Computed values

PBE run on AlCu (R3̄m), substitutional Pd on the Cu site, 1 in 16 finished: density of states within about 0.4 eV of the Fermi level = 0.321 states/eV per atom
PBEsol run on Al₆CoCu₂Ni (P3m1) finished: density of states within about 0.4 eV of the Fermi level = 0.238 states/eV per atom